* 3R-TaS2: r2SCAN+rVV10 principal component of the electric field gradient at the tantalum site -17.4 ×10²¹ V/m², asymmetry parameter η of the Ta EFG tensor 0.11, magnitude of C_Q(Ta) 1335 MHz, frequency of the uppermost Ta NQR line 286 MHz